Computed values

Formula	System	Functional	Remark	Result
Si (110)/PdGa interface	-	r2SCAN meta-GGA	-	interface energy 0.83 J m-2
Zn$_x$Cd$_{1-x}$S (x = 0.3125)–ZnSe heterointerface grown on GaAs(001)	-	HSE06 with spin–orbit coupling	-	CBM of the second layer relative to the first layer 0.566 eV; VBM of the first layer relative to the second layer -0.601 eV; calculated E$_g$(first layer) 2.353 eV; calculated E$_g$(second layer) 2.318 eV
CuAl2 on 6H-SiC(0001)	-	r2SCAN with HSE06 band edges	this method failed its lab check	barrier height Φ$_{Bn}$ 1.19 eV; barrier height Φ$_{Bp}$ 1.72 eV
TiGa$_3$ (112) [I4/mmm] deposited on MoO$_2$ (100) [P4$_2$/mnm]	-	r2SCAN+rVV10	-	work per unit area to separate the interface into two free surfaces 1.90 J m-2; shortest nearest-neighbour distance across the interface 1.83 angstrom; V$_{CPD}$ -2.11 eV
P6322 SrTa4O11(10-12) on Pnma LaYO3(001)	-	r2SCAN+rVV10 with HSE06 band edges	-	VBM of the film relative to the substrate -0.65 eV; CBM of the film relative to the substrate -2.09 eV
substitutional Sn on the Ge or Si site at the SiO$_2$/Si$_{0.5}$Ge$_{0.5}$(001) heterointerface	1.62×10¹⁴ cm⁻²	HSE06 hybrid DFT	an idealized interface; this method failed its lab check	interfacial segregation energy relative to bulk Si$_{0.5}$Ge$_{0.5}$ -0.12 eV; electron potential energy step due to the dopant, SiO$_2$ side minus Si$_{0.5}$Ge$_{0.5}$ side -0.01 eV
Fd-3m Si(110) on P21/m ZrSe3(001)	-	r2SCAN+rVV10	-	work per unit area to separate the interface into two free surfaces 0.80 J m-2; shortest nearest-neighbour distance across the interface 2.44 angstrom; interfacial dipole -0.12 eV
ZnO (000$\bar{1}$)/ScGa$_3$ interface	-	r2SCAN meta-GGA	-	interface energy -4.04 J m-2